{"compound": "CO-precovered Ru(0001) (9.8 CO per nm²) with adsorbed CH₃CH₂I", "system": "periodic surface cell of 1.02 square nanometres", "method": "r2SCAN+rVV10//rev-vdW-DF2", "remark": "the same calculation in rev-vdW-DF2 missed its lab check on clean surfaces", "adsorption energy ΔE_ads (exothermic negative) [eV]": -1.60, "E_ads − E_ads(clean surface), positive if weaker [eV]": 0.04}
{"compound": "adsorbed N₂ on Mo(110) (cyclopentadienyl precoverage 2.3 nm⁻²)", "system": "periodic surface cell of 1.75 square nanometres", "method": "RPBE//rev-vdW-DF2", "remark": "the same calculation in rev-vdW-DF2 missed its lab check on clean surfaces", "adsorption energy ΔE_ads (exothermic negative) [eV]": -0.60}
{"compound": "CO adsorbed on Ir(211) precovered with 5.5 O per nm²", "system": "1.09 nm² cell", "method": "r2SCAN+rVV10//rev-vdW-DF2", "remark": "the same calculation in rev-vdW-DF2 missed its lab check on clean surfaces", "adsorption energy ΔE_ads (exothermic negative) [eV]": -2.17, "E_ads − E_ads(clean surface), positive if weaker [eV]": 0.54}
{"compound": "CHF3 adsorbed on chlorinated monoclinic HfO2(-111), with 2.3 terminal Cl and 6.9 bridging Cl per nm²", "system": "coverage 0.76 per nm², intact", "method": "ωB97M-V//r2SCAN+rVV10", "remark": "not checked against measurements", "adsorbate binding energy E_b (more negative = stronger binding) [eV]": -0.27}